First-principles data

compound; space group; functional; hole mass (harmonic mean over directions) [m_e]
NaInP2Se3S3; P1, no. 1; r²SCAN+D3(BJ); 1.354